Formula & Symmetry & System & Method & Remark & Surface formation energy [J/m2] \\
\hline
CoMn$_{3}$(100) slab & I4/mmm & 5.2 Å slab & MACE-MPA-0 (machine-learned potential) & - & 2.5 \\
cobalt monogermanide(100) slab & Pnma & 5.4 Å slab & PBEsol+SOC & doubtful: it includes the strain energy of another functional's geometry & 2.5 \\
perovskite SrIrO3 & Pnma & (001) surface, 11.0 Å film & DFT (PBEsol) & - & 1.1 \\
Sn$_{2}$CuAu(10-10) slab & P-3m1 & 7.3 Å slab & HSEsol & doubtful: it includes the strain energy of another functional's geometry & 0.8 \\
BeP2 & P41212 & (001) surface, 12.7 Å film & DFT (PBEsol) & - & 0.9 \\
CuPdPtHf(100) slab & I-4m2 & 4.0 Å slab & DFT (r2SCAN) & - & 2.1 \\
GaMg(001) slab & Cmcm & 10.3 Å slab & DFT (PBEsol) & - & 1.0 \\
MoW$_{4}$Ta$_{2}$(010) slab & Cm & 6.7 Å slab & vdW-DF-C09 & doubtful: it includes the strain energy of another functional's geometry & 3.8 \\
HgLi$_{2}$HF$_{6}$(100) slab & C2/m & 11.2 Å slab & hybrid DFT (HSE06) & doubtful: it includes the strain energy of another functional's geometry & 0.1 \\
Cu$_{2}$Ti(010) slab & Cmcm & 4.5 Å slab & DFT-LDA & doubtful: it includes the strain energy of another functional's geometry & 1.9 \\
Z-phase CrTaN(110) slab & P4/nmm & 8.5 Å slab & DFT (r2SCAN) & - & 2.4 \\
ordered Ta$_{0.75}$Nb$_{0.25}$P(100) slab & Imm2 & 6.6 Å slab & DFT (r2SCAN) & - & 2.6 \\
IrNi2 & I4/mmm & (001) surface, 20.6 Å film & hybrid DFT (HSE06) & doubtful: it includes the strain energy of another functional's geometry & 2.2 \\
Ga$_{4}$BNP$_{4}$(010) slab & Cm & 7.2 Å slab & MACE-MPA-0 (machine-learned potential) & - & 0.5 \\
NbTa$_{2}$AsP$_{2}$(010) slab & Amm2 & 10.0 Å slab & DFT (r2SCAN) & - & 2.7 \\
Sn$_{3}$AgPd$_{5}$(10-10) slab & P6$_{3}$/mcm & 13.7 Å slab & HSE12s & doubtful: it includes the strain energy of another functional's geometry & 1.0 \\
Al$_{2}$CuNiCo(11-20) slab & P3m1 & 3.9 Å slab & mBEEF & doubtful: it includes the strain energy of another functional's geometry & 1.7 \\
RhIr$_{4}$Nb$_{5}$(101) slab & P4/mmm & 11.2 Å slab & DFT (PBEsol) & - & 3.0 \\
GaIn$_{2}$P$_{2}$Sb(010) slab & Cm & 4.2 Å slab & DFT (PBEsol) & - & 0.5 \\
distrontium stannate(110) slab & Cmce & 10.4 Å slab & DFT (PBEsol) & - & 1.2 \\
BeZnTe2 & P3m1 & (11-20) surface, 6.2 Å film & r²SCAN+rVV10 & - & 0.4 \\
Pt$_{3}$Ir(100) slab & P4/nmm & 8.2 Å slab & hybrid DFT (HSE06) & doubtful: it includes the strain energy of another functional's geometry & 2.4 \\
Al$_{6}$Ir$_{5}$(001) slab & Immm & 12.7 Å slab & hybrid DFT (HSE06) & doubtful: it includes the strain energy of another functional's geometry & 2.0 \\
Hf3ZrRh2 & P4/mmm & (110) surface, 4.6 Å film & r²SCAN+D3(BJ)+SOC & doubtful: it includes the strain energy of another functional's geometry & 2.0 \\
Ni$_{4}$Sc$_{5}$Mg(110) slab & P4/mmm & 8.9 Å slab & SevenNet-0 (machine-learned potential) & - & 1.1 \\
RuVNb$_{4}$(101) slab & P4/mmm & 9.0 Å slab & r²SCAN+SOC & - & 2.7 \\
SrRhCoSi2 & I-4m2 & (100) surface, 4.0 Å film & hybrid DFT (HSE06) & doubtful: it includes the strain energy of another functional's geometry & 1.6 \\
Al$_{3}$Cu$_{8}$(100) slab & C2/m & 8.0 Å slab & DFT-LDA & doubtful: it includes the strain energy of another functional's geometry & 2.1 \\
AuCaAs(11-20) slab & P6$_{3}$mc & 6.6 Å slab & DFT-LDA & doubtful: it includes the strain energy of another functional's geometry & 0.9 \\
Ir$_{4}$TiSc$_{3}$(110) slab & P4/mmm & 6.6 Å slab & BLYP & doubtful: it includes the strain energy of another functional's geometry & 1.5 \\
PtTe(101) slab & P4$_{2}$/mmc & 13.6 Å slab & r²SCAN+SOC & doubtful: it includes the strain energy of another functional's geometry & 0.6 \\
LaYSeS & R3m & (11-20) surface, 4.0 Å film & r²SCAN+SOC & doubtful: it includes the strain energy of another functional's geometry & 1.0 \\